First-principles data

| crystal | symmetry | system | functional | remark | result |
|---|---|---|---|---|---|
| Re | P6_3/mmc, hexagonal | V substituting for Re at the I2 intrinsic stacking fault on (0001) | r²SCAN | this method missed its lab check | change in fault energy per 1% of sites, estimated for a dilute random solid solution -25.0 mJ/m² |
| a-GaZnO (Ga:Zn = 1:5) | - | Zn atom (bonded to 4 O at 1.91 to 2.18 Å), quenched sample no. 4, free of defects | r²SCAN | such values missed their lab check; a learned potential made the glass; the sign means little, as η is near 1 | ⁶⁷Zn quadrupolar coupling constant C_Q 24.5 MHz; electric-field-gradient (EFG) asymmetry η 0.98 |